Calculated properties

Ni4Au3In2 (space group C2/m) by MACE-MPA-0 (machine-learned potential) -> ΔEf 0.0 eV atom⁻¹